Formula	Case	Theory	Remark	Work function [eV]
stage-2 lithiated graphite (LiC12)	2D form, 2-layer slab	LDA	doubtful	3.64